We ran PBEsol + Boltzmann transport on fcc iridium (100) substrate with a thin melt-quenched tantalum overlayer (overlayer of 26 atoms/nm², configurational average (n = 2), 118 Å² surface supercell) (remark: the same calculation in r2SCAN missed its lab check; a learned potential made the layer; so thin a layer can crystallize, which makes the result depend on the cell; the samples are probably one ordered structure) and found that its diffuseness 1 - p of electron scattering (share of drift momentum lost, 0 if specular) is 0.584 and its added resistivity times thickness per surface of a thick film is 4.29 μΩ cm nm.
When hcp Ru(10-11) roughened by a half-monolayer strip of its own atoms between two straight steps (cut with its top layer 0.34 Å above the next, steps about 14.6 Å apart, 79 Å² surface cell) is calculated with r2SCAN + Boltzmann transport (remark: this method missed its lab check), the diffuseness 1 - p of electron scattering (share of drift momentum lost, 0 if specular) is 0.652, the added resistivity times thickness per surface of a thick film (averaged over current directions) is 5.88 μΩ cm nm, the added resistivity times thickness per surface of a thick film (current along [1-210], parallel to the steps) is 4.11 μΩ cm nm and the added resistivity times thickness per surface of a thick film (current along [10-1-2], across the steps) is 7.64 μΩ cm nm.
We ran r2SCAN + Boltzmann transport on L10 TiAl(111) with one adsorbed F atom per cell (111 Å² surface cell) (remark: this method missed its lab check on pure metals) and found that its diffuseness 1 - p of electron scattering (share of drift momentum lost, 0 if specular) is 0.847, its added resistivity times thickness per surface of a thick film (averaged over current directions) is 15.46 μΩ cm nm, its added resistivity times thickness per surface of a thick film (current along [1-10]) is 11.94 μΩ cm nm, its added resistivity times thickness per surface of a thick film (current along [11-2]) is 18.96 μΩ cm nm, its diffuse-scattering cross-section per defect is 2.4 Å² and its rise in resistivity times thickness over the clean surface's, scaled to one defect per nm² is 0.43 μΩ cm nm.
We ran r2SCAN + Boltzmann transport on Al-terminated D023 Al3Zr(101) with a flat, clean surface (cut with its top layer 0.49 Å above the next (Al) layer, termination variant 1, primitive surface cell) (remark: this method missed its lab check on pure metals) and found that its diffuseness 1 - p of electron scattering (share of drift momentum lost, 0 if specular) is 0.511, its added resistivity times thickness per surface of a thick film (averaged over current directions) is 24.88 μΩ cm nm, its added resistivity times thickness per surface of a thick film (current along [010]) is 5.78 μΩ cm nm, its added resistivity times thickness per surface of a thick film (current along [10-1]) is 44.22 μΩ cm nm, its diffuseness 1 - p of electron scattering (share of drift momentum lost, 0 if specular) (before relaxation) is 0.516 and its added resistivity times thickness per surface of a thick film (if it were fully diffuse) is 48.68 μΩ cm nm.
When C adsorbed on the Al-terminated (110) surface of θ-CuAl2 (one atom per cell) (cut with its top layer 1.35 Å above the next (Al) layer, termination variant 1, 163 Å² surface cell) is calculated with r2SCAN + Boltzmann transport (remark: this method missed its lab check on pure metals), the diffuseness 1 - p of electron scattering (share of drift momentum lost, 0 if specular) is 0.647, the added resistivity times thickness per surface of a thick film (averaged over current directions) is 8.48 μΩ cm nm, the added resistivity times thickness per surface of a thick film (current along [001]) is 7.81 μΩ cm nm, the added resistivity times thickness per surface of a thick film (current along [1-10]) is 9.14 μΩ cm nm, the diffuse-scattering cross-section per defect is 42.5 Å² and the rise in resistivity times thickness over the clean surface's, scaled to one defect per nm² is 5.57 μΩ cm nm.
We ran LAK + Boltzmann transport on Si-terminated C54 TiSi2(010) with one adsorbed F atom per cell (cut with its top layer 0.72 Å above the next (Ti) layer, 163 Å² surface cell, with a the shortest axis and c the longest) (remark: the same calculation in r2SCAN missed its lab check on pure metals; the bare face reconstructs in this cell) and found that its diffuseness 1 - p of electron scattering (share of drift momentum lost, 0 if specular) is 0.531, its added resistivity times thickness per surface of a thick film (averaged over current directions) is 10.28 μΩ cm nm, its added resistivity times thickness per surface of a thick film (current along [100]) is 6.89 μΩ cm nm, its added resistivity times thickness per surface of a thick film (current along [001]) is 13.90 μΩ cm nm, its diffuse-scattering cross-section per defect is 13.9 Å² and its rise in resistivity times thickness over the clean surface's, scaled to one defect per nm² is 2.69 μΩ cm nm.
When C49 ZrSi2(001) with a flat, clean surface ((1×1) surface cell) is calculated with r2SCAN + Boltzmann transport (remark: this method missed its lab check on pure metals), the diffuseness 1 - p of electron scattering (share of drift momentum lost, 0 if specular) is 0.298, the added resistivity times thickness per surface of a thick film (averaged over current directions) is 20.36 μΩ cm nm, the added resistivity times thickness per surface of a thick film (current along [100]) is 25.29 μΩ cm nm, the added resistivity times thickness per surface of a thick film (current along [010]) is 15.42 μΩ cm nm, the diffuseness 1 - p of electron scattering (share of drift momentum lost, 0 if specular) (before relaxation) is 0.286 and the added resistivity times thickness per surface of a thick film (if it were fully diffuse) is 68.40 μΩ cm nm.
We ran PBEsol + Boltzmann transport on one carbon atom per cell adsorbed on MnP-type RhSi(010) (slab supercell with a 142 Å² surface area per side) (remark: the same calculation in r2SCAN missed its lab check on pure metals) and found that its diffuseness 1 - p of electron scattering (share of drift momentum lost, 0 if specular) is 0.900, its added resistivity times thickness per surface of a thick film (averaged over current directions) is 172.42 μΩ cm nm, its added resistivity times thickness per surface of a thick film (current along [100]) is 289.33 μΩ cm nm, its added resistivity times thickness per surface of a thick film (current along [001]) is 55.54 μΩ cm nm, its diffuse-scattering cross-section per defect is 23.5 Å² and its rise in resistivity times thickness over the clean surface's, scaled to one defect per nm² is 45.05 μΩ cm nm.
We ran r2SCAN + Boltzmann transport on fcc Rh(111) after random deposition of 8.0 N atoms per nm² and a subsequent anneal (configurational average (2 samples), supercell area A = 100 Å²) (remark: this method missed its lab check) and found that its diffuseness 1 - p of electron scattering (share of drift momentum lost, 0 if specular) is 0.799 and its added resistivity times thickness per surface of a thick film is 4.15 μΩ cm nm.
We ran PBEsol + Boltzmann transport on Al-terminated C2/m Al8Mo3(001) with a flat, clean surface (cut with its top layer 1.16 Å above the next (Mo) layer, primitive surface cell, cell with β = 101°) (remark: the same calculation in r2SCAN missed its lab check on pure metals) and found that its diffuseness 1 - p of electron scattering (share of drift momentum lost, 0 if specular) is 0.135, its added resistivity times thickness per surface of a thick film (averaged over current directions) is 118.07 μΩ cm nm, its added resistivity times thickness per surface of a thick film (current along [010]) is 94.57 μΩ cm nm, its added resistivity times thickness per surface of a thick film (current along [100]) is 141.89 μΩ cm nm, its diffuseness 1 - p of electron scattering (share of drift momentum lost, 0 if specular) (before relaxation) is 0.135 and its added resistivity times thickness per surface of a thick film (if it were fully diffuse) is 874.04 μΩ cm nm.
We ran LAK + Boltzmann transport on one oxygen atom per cell adsorbed on CsCl-type ScAl(110) (slab supercell with a 128 Å² surface area per side) (remark: the same calculation in r2SCAN missed its lab check on pure metals; the bare face reconstructs in this cell) and found that its diffuseness 1 - p of electron scattering (share of drift momentum lost, 0 if specular) is 0.216, its added resistivity times thickness per surface of a thick film (averaged over current directions) is 8.32 μΩ cm nm, its added resistivity times thickness per surface of a thick film (current along [001]) is 7.15 μΩ cm nm, its added resistivity times thickness per surface of a thick film (current along [1-10]) is 9.47 μΩ cm nm, its diffuse-scattering cross-section per defect is 22.8 Å² and its rise in resistivity times thickness over the clean surface's, scaled to one defect per nm² is 8.77 μΩ cm nm.
When Al-terminated θ-CuAl2(001) under a thin melt-quenched SiO2 layer (layer of 40 atoms per nm², mean of 2 samples, 144 Å² surface cell) is calculated with r2SCAN + Boltzmann transport (remark: this method missed its lab check on pure metals; a learned potential made the layer), the diffuseness 1 - p of electron scattering (share of drift momentum lost, 0 if specular) is 0.781 and the added resistivity times thickness per surface of a thick film is 15.53 μΩ cm nm.
When bcc W(100) roughened by a half-monolayer strip of its own atoms between two straight steps (step-to-step spacing L ≈ 12.7 Å, 80 Å² periodic surface cell) is calculated with PBEsol + SOC + Boltzmann transport (remark: the same calculation in r2SCAN missed its lab check; the bare face reconstructs in this cell), the diffuseness 1 - p of electron scattering (share of drift momentum lost, 0 if specular) is 0.750, the added resistivity times thickness per surface of a thick film (averaged over current directions) is 15.15 μΩ cm nm, the added resistivity times thickness per surface of a thick film (current along [001], parallel to the steps) is 14.13 μΩ cm nm and the added resistivity times thickness per surface of a thick film (current along [010], across the steps) is 16.20 μΩ cm nm.
We ran PBEsol + Boltzmann transport on bcc Mo(100) under a thin melt-quenched SiO2 layer (layer of 40 atoms per nm², mean of 2 samples, 159 Å² surface cell) (remark: the same calculation in r2SCAN missed its lab check; a learned potential made the layer; the bare face reconstructs in this cell) and found that its diffuseness 1 - p of electron scattering (share of drift momentum lost, 0 if specular) is 0.825 and its added resistivity times thickness per surface of a thick film is 10.10 μΩ cm nm.
When bcc Mo(110) roughened by a compact island of about half a monolayer of its own atoms (slab supercell with a 112 Å² surface area per side) is calculated with LAK + Boltzmann transport (remark: the same calculation in r2SCAN missed its lab check), the diffuseness 1 - p of electron scattering (share of drift momentum lost, 0 if specular) is 0.767, the added resistivity times thickness per surface of a thick film (averaged over current directions) is 8.34 μΩ cm nm, the added resistivity times thickness per surface of a thick film (current along [001]) is 10.01 μΩ cm nm and the added resistivity times thickness per surface of a thick film (current along [1-10]) is 6.68 μΩ cm nm.
When fcc Al(111) under a thin melt-quenched SiC layer (layer of 43 atoms per nm², mean of 2 samples, 111 Å² surface cell) is calculated with LAK + Boltzmann transport (remark: the same calculation in r2SCAN missed its lab check; a learned potential made the layer), the diffuseness 1 - p of electron scattering (share of drift momentum lost, 0 if specular) is 0.946 and the added resistivity times thickness per surface of a thick film is 9.15 μΩ cm nm.
When I4/mmm Al4Ca(100) with a flat, clean surface ((1×1) surface cell) is calculated with LAK + Boltzmann transport (remark: the same calculation in r2SCAN missed its lab check on pure metals), the diffuseness 1 - p of electron scattering (share of drift momentum lost, 0 if specular) is 0.280, the added resistivity times thickness per surface of a thick film (averaged over current directions) is 16.81 μΩ cm nm, the added resistivity times thickness per surface of a thick film (current along [010]) is 10.43 μΩ cm nm, the added resistivity times thickness per surface of a thick film (current along [001]) is 23.21 μΩ cm nm, the diffuseness 1 - p of electron scattering (share of drift momentum lost, 0 if specular) (before relaxation) is 0.262 and the added resistivity times thickness per surface of a thick film (if it were fully diffuse) is 60.03 μΩ cm nm.
When Al-terminated CsCl-type RuAl(100) under a thin melt-quenched TiN layer (layer of 44 atoms per nm², mean of 2 samples, 142 Å² surface cell) is calculated with PBEsol + Boltzmann transport (remark: the same calculation in r2SCAN missed its lab check on pure metals; a learned potential made the layer; so thin a layer can crystallize, which makes the result depend on the cell; a wider cell would probably scatter more), the diffuseness 1 - p of electron scattering (share of drift momentum lost, 0 if specular) is 0.333 and the added resistivity times thickness per surface of a thick film is 2.82 μΩ cm nm.
We ran r2SCAN + Boltzmann transport on Si-terminated fluorite NiSi2(100) with a flat, clean surface ((1×1) surface cell) (remark: this method missed its lab check on pure metals) and found that its diffuseness 1 - p of electron scattering (share of drift momentum lost, 0 if specular) is 0.093, its added resistivity times thickness per surface of a thick film is 1.88 μΩ cm nm, its diffuseness 1 - p of electron scattering (share of drift momentum lost, 0 if specular) (before relaxation) is 0.110 and its added resistivity times thickness per surface of a thick film (if it were fully diffuse) is 20.18 μΩ cm nm.
When fcc Ir(111) roughened by a two-layer-high mound of about one monolayer of its own atoms (slab supercell with a 102 Å² surface area per side) is calculated with r2SCAN + Boltzmann transport (remark: this method missed its lab check), the diffuseness 1 - p of electron scattering (share of drift momentum lost, 0 if specular) is 0.904 and the added resistivity times thickness per surface of a thick film is 5.30 μΩ cm nm.
When hcp Ru(10-11) substrate with a thin melt-and-quench SiO2 coating (coverage 40 atoms/nm², average of 2 configurations, top two substrate layers 0.34 Å apart as cut, 105 Å² surface cell) is calculated with r2SCAN + Boltzmann transport (remark: this method missed its lab check; a learned potential made the layer), the diffuseness 1 - p of electron scattering (share of drift momentum lost, 0 if specular) is 0.850, the added resistivity times thickness per surface of a thick film (averaged over current directions) is 7.66 μΩ cm nm, the added resistivity times thickness per surface of a thick film (current along [1-210]) is 7.48 μΩ cm nm and the added resistivity times thickness per surface of a thick film (current along [10-1-2]) is 7.83 μΩ cm nm.
We ran r2SCAN + Boltzmann transport on (100)-oriented fluorite-phase CoSi2, terminated by Si, with oxygen deposited at random positions (8.0 at./nm²) and annealed (configurational average (2 samples), supercell area A = 113 Å²) (remark: this method missed its lab check on pure metals; the bare face reconstructs in this cell) and found that its diffuseness 1 - p of electron scattering (share of drift momentum lost, 0 if specular) is 0.768 and its added resistivity times thickness per surface of a thick film is 12.58 μΩ cm nm.
We ran PBEsol + Boltzmann transport on D513 Cu2Al3(11-20) under a thin melt-quenched SiO2 layer (overlayer of 38 atoms/nm², configurational average (n = 2), 142 Å² surface supercell) (remark: the same calculation in r2SCAN missed its lab check on pure metals; a learned potential made the layer; a wider cell would probably scatter more) and found that its diffuseness 1 - p of electron scattering (share of drift momentum lost, 0 if specular) is 0.815, its added resistivity times thickness per surface of a thick film (averaged over current directions) is 21.93 μΩ cm nm, its added resistivity times thickness per surface of a thick film (current along [0001]) is 26.94 μΩ cm nm and its added resistivity times thickness per surface of a thick film (current along [1-100]) is 16.87 μΩ cm nm.
When D022 Al3Ti(112) roughened by 0.5 monolayer of its own atoms on random lattice sites (mean of 2 samples, 110 Å² surface cell) is calculated with PBEsol + Boltzmann transport (remark: the same calculation in r2SCAN missed its lab check on pure metals), the diffuseness 1 - p of electron scattering (share of drift momentum lost, 0 if specular) is 0.895, the added resistivity times thickness per surface of a thick film (averaged over current directions) is 22.57 μΩ cm nm, the added resistivity times thickness per surface of a thick film (current along [11-1]) is 26.18 μΩ cm nm and the added resistivity times thickness per surface of a thick film (current along [1-10]) is 18.98 μΩ cm nm.
We ran r2SCAN + Boltzmann transport on fcc Al(111) capped with a thin melt-quenched SiO2 layer (overlayer of 38 atoms/nm², configurational average (n = 2), 111 Å² surface supercell) (remark: this method missed its lab check; a learned potential made the layer) and found that its diffuseness 1 - p of electron scattering (share of drift momentum lost, 0 if specular) is 0.888 and its added resistivity times thickness per surface of a thick film is 8.41 μΩ cm nm.
When one sulfur atom per cell adsorbed on CsCl-type IrAl(110) (slab supercell with a 101 Å² surface area per side) is calculated with PBEsol + Boltzmann transport (remark: the same calculation in r2SCAN missed its lab check on pure metals; a wider cell would probably scatter more), the diffuseness 1 - p of electron scattering (share of drift momentum lost, 0 if specular) is 0.338, the added resistivity times thickness per surface of a thick film (averaged over current directions) is 13.81 μΩ cm nm, the added resistivity times thickness per surface of a thick film (current along [001]) is 7.56 μΩ cm nm, the added resistivity times thickness per surface of a thick film (current along [1-10]) is 19.86 μΩ cm nm, the diffuse-scattering cross-section per defect is 10.7 Å² and the rise in resistivity times thickness over the clean surface's, scaled to one defect per nm² is 4.37 μΩ cm nm.
When Al-terminated D022 Al3V(001) with a flat, clean surface ((1×1) surface cell) is calculated with LAK + Boltzmann transport (remark: the same calculation in r2SCAN missed its lab check on pure metals), the diffuseness 1 - p of electron scattering (share of drift momentum lost, 0 if specular) is 0.008, the added resistivity times thickness per surface of a thick film is 1.78 μΩ cm nm, the diffuseness 1 - p of electron scattering (share of drift momentum lost, 0 if specular) (before relaxation) is 0.009 and the added resistivity times thickness per surface of a thick film (if it were fully diffuse) is 235.86 μΩ cm nm.
When fcc Cu(511) with a flat, clean surface (primitive surface cell) is calculated with r2SCAN + Boltzmann transport (remark: this method missed its lab check), the diffuseness 1 - p of electron scattering (share of drift momentum lost, 0 if specular) is 0.502, the added resistivity times thickness per surface of a thick film (averaged over current directions) is 6.02 μΩ cm nm, the added resistivity times thickness per surface of a thick film (current along [01-1]) is 4.05 μΩ cm nm, the added resistivity times thickness per surface of a thick film (current along [2-5-5]) is 7.99 μΩ cm nm, the diffuseness 1 - p of electron scattering (share of drift momentum lost, 0 if specular) (before relaxation) is 0.514 and the added resistivity times thickness per surface of a thick film (if it were fully diffuse) is 11.99 μΩ cm nm.
When D022 Al3Ti(112) under a thin melt-quenched Al2O3 layer (overlayer of 50 atoms/nm², configurational average (n = 2), 110 Å² surface supercell) is calculated with r2SCAN + Boltzmann transport (remark: this method missed its lab check on pure metals; a learned potential made the layer), the diffuseness 1 - p of electron scattering (share of drift momentum lost, 0 if specular) is 0.876, the added resistivity times thickness per surface of a thick film (averaged over current directions) is 22.11 μΩ cm nm, the added resistivity times thickness per surface of a thick film (current along [11-1]) is 26.25 μΩ cm nm and the added resistivity times thickness per surface of a thick film (current along [1-10]) is 17.97 μΩ cm nm.
When one tantalum atom per cell adsorbed on CsCl-type RuAl(110) (slab supercell with a 101 Å² surface area per side) is calculated with r2SCAN + Boltzmann transport (remark: this method missed its lab check on pure metals), the diffuseness 1 - p of electron scattering (share of drift momentum lost, 0 if specular) is 0.629, the added resistivity times thickness per surface of a thick film (averaged over current directions) is 6.86 μΩ cm nm, the added resistivity times thickness per surface of a thick film (current along [001]) is 2.44 μΩ cm nm, the added resistivity times thickness per surface of a thick film (current along [1-10]) is 11.29 μΩ cm nm, the diffuse-scattering cross-section per defect is 21.9 Å² and the rise in resistivity times thickness over the clean surface's, scaled to one defect per nm² is 2.39 μΩ cm nm.
When fcc Ir(100) capped with a thin melt-quenched Si3N4 layer (overlayer of 47 atoms/nm², configurational average (n = 2), 118 Å² surface supercell) is calculated with LAK + Boltzmann transport (remark: the same calculation in r2SCAN missed its lab check; a learned potential made the layer), the diffuseness 1 - p of electron scattering (share of drift momentum lost, 0 if specular) is 0.889 and the added resistivity times thickness per surface of a thick film is 6.67 μΩ cm nm.
We ran LAK + Boltzmann transport on Si-terminated C40 VSi2(10-11) with a flat, clean surface (cut with its top layer 0.60 Å above the next (Si) layer, primitive surface cell) (remark: the same calculation in r2SCAN missed its lab check on pure metals) and found that its diffuseness 1 - p of electron scattering (share of drift momentum lost, 0 if specular) is 0.576, its added resistivity times thickness per surface of a thick film (averaged over current directions) is 21.10 μΩ cm nm, its added resistivity times thickness per surface of a thick film (current along [1-210]) is 17.55 μΩ cm nm, its added resistivity times thickness per surface of a thick film (current along [10-1-2]) is 24.69 μΩ cm nm, its diffuseness 1 - p of electron scattering (share of drift momentum lost, 0 if specular) (before relaxation) is 0.590 and its added resistivity times thickness per surface of a thick film (if it were fully diffuse) is 36.62 μΩ cm nm.